DFT results

r2SCAN predicts that an O atom (bonded to 2 Ga and 1 Zn; 3.67 Å from the defect) at an O vacancy (charge +2; the missing O was bonded to 2 Ga and 1 Zn; nearest metals Zn at 2.2 Å, Ga at 2.9 Å, Ga at 3.4 Å, Ga at 3.4 Å and Zn at 3.4 Å) in amorphous GaZnO_x (Ga/Zn = 2/1) (remark: such values missed their lab check; a learned potential made the glass; includes a lasting rearrangement of the glass) has a ¹⁷O quadrupole coupling constant (C_Q) of 5.27 MHz and a quadrupolar asymmetry parameter ηQ of 0.49.

HSE06 on r2SCAN geometries gives an O atom (bonded to 3 In and 1 Ga; 2.87 Å from the defect) at an O vacancy with one H 4.3 Å away (charge -1; as H on metal; the missing O was bonded to 2 In and 1 Ga; the metals nearest to the vacant site are In at 1.8 Å, In at 2.0 Å, In at 2.2 Å, In at 2.3 Å and In at 3.8 Å) in amorphous In-Ga oxide (In:Ga = 2:1) (remark: such values missed their lab check; a learned potential made the glass; it may ionize in a larger cell; metals trap two of the electrons, and in HSE06 such forms are almost never as stable as charge +1) a ¹⁷O quadrupole coupling constant (C_Q) of 4.10 MHz.

HSE06 on r2SCAN geometries predicts that an O atom (bonded to 1 In and 2 Ga; 2.63 Å from the defect) at interstitial H (charge -1; as a hydroxyl; nearest metals Ga at 2.6 Å, Ga at 2.6 Å, In at 2.6 Å, Ga at 2.6 Å and In at 2.7 Å) in amorphous InGaZnO_x (In/Ga/Zn molar ratio 3/2/1) (remark: such values missed their lab check; a learned potential made the glass; it may ionize in a larger cell; metals trap two of the electrons, and in HSE06 such forms are almost never as stable as charge +1) has a ¹⁷O quadrupole coupling constant (C_Q) of 5.54 MHz.

r2SCAN with semicore states gives an O atom (bonded to 4 In at 2.13 to 2.59 Å) in amorphous InGaZnO_x (In/Ga/Zn molar ratio 3/1/1) (non-defective cell, melt-quench realization 8) (remark: such values missed their lab check; a learned potential made the glass) a ¹⁷O quadrupole coupling constant (C_Q) of 4.25 MHz.